Simulation summary

[r2SCAN with spin–orbit coupling] CIPS (CIPS), conduction-band electrons: Seebeck coefficient at 300 K (doping 1e+18 per cm³) = -371 μV/K, Seebeck coefficient at 300 K (doping 1e+19 per cm³) = -185 μV/K, Seebeck coefficient at 300 K (doping 1e+20 per cm³) = -58 μV/K, Seebeck coefficient at 300 K (doping 1e+21 per cm³) = -38 μV/K
[r2SCAN with spin–orbit coupling] ZnV₂O₂F₈ [#2], conduction-band electrons (remark: The electrons are so heavy that they may hop rather than move in bands, which the calculation assumes): Seebeck coefficient at 300 K (doping 1e+18 per cm³) = -816 μV/K, Seebeck coefficient at 300 K (doping 1e+19 per cm³) = -618 μV/K, Seebeck coefficient at 300 K (doping 1e+20 per cm³) = -420 μV/K, Seebeck coefficient at 300 K (doping 1e+21 per cm³) = -224 μV/K
[r2SCAN with spin–orbit coupling] CaGa₂SnO₆ [#148], conduction-band electrons: Seebeck coefficient at 300 K (doping 1e+18 per cm³) = -365 μV/K, Seebeck coefficient at 300 K (doping 1e+19 per cm³) = -178 μV/K, Seebeck coefficient at 300 K (doping 1e+20 per cm³) = -52 μV/K
[r2SCAN with spin–orbit coupling] BaMg₂(PO₄)₂ [#148], p-type carriers: Seebeck coefficient at 300 K (doping 1e+18 per cm³) = 715 μV/K, Seebeck coefficient at 300 K (doping 1e+19 per cm³) = 517 μV/K, Seebeck coefficient at 300 K (doping 1e+20 per cm³) = 324 μV/K, Seebeck coefficient at 300 K (doping 1e+21 per cm³) = 154 μV/K
[HSE06 with spin–orbit coupling] MgV2O6 [C2/c], electrons (remark: The electrons are so heavy that they may hop rather than move in bands, which the calculation assumes): Seebeck coefficient at 300 K (doping 1e+18 per cm³) = -765 μV/K, Seebeck coefficient at 300 K (doping 1e+19 per cm³) = -567 μV/K, Seebeck coefficient at 300 K (doping 1e+20 per cm³) = -369 μV/K, Seebeck coefficient at 300 K (doping 1e+21 per cm³) = -177 μV/K
[r2SCAN with spin–orbit coupling] CdSnSbP [#24], p-type carriers (remark: The undoped crystal's own electrons and holes change the coefficient by 10 μV/K or more up to 10¹⁸ per cm³ at 300 K, up to 10¹⁹ at 600 K and up to 10²⁰ at 900 K, and the second set's often at heavier doping and lower temperature too. Those values, of which some even have their sign reversed, hang on the gap, and on giving electrons and holes the same relaxation time. r2SCAN usually makes a gap too narrow. HSE06 gives these bands a gap of 0.28 eV): Seebeck coefficient at 300 K (doping 1e+18 per cm³) = 67 μV/K, Seebeck coefficient at 300 K (doping 1e+19 per cm³) = 185 μV/K, Seebeck coefficient at 300 K (doping 1e+20 per cm³) = 90 μV/K, Seebeck coefficient at 300 K (doping 1e+21 per cm³) = 34 μV/K
[r2SCAN with spin–orbit coupling] Y₂CrN₄ [#11], p-type carriers: Seebeck coefficient at 300 K (doping 1e+18 per cm³) = 616 μV/K, Seebeck coefficient at 300 K (doping 1e+19 per cm³) = 418 μV/K, Seebeck coefficient at 300 K (doping 1e+20 per cm³) = 223 μV/K, Seebeck coefficient at 300 K (doping 1e+21 per cm³) = 64 μV/K
[r2SCAN with spin–orbit coupling] YBi(AsO₄)₂ [#119], conduction-band electrons: Seebeck coefficient at 300 K (doping 1e+18 per cm³) = -534 μV/K, Seebeck coefficient at 300 K (doping 1e+19 per cm³) = -338 μV/K, Seebeck coefficient at 300 K (doping 1e+20 per cm³) = -158 μV/K, Seebeck coefficient at 300 K (doping 1e+21 per cm³) = -38 μV/K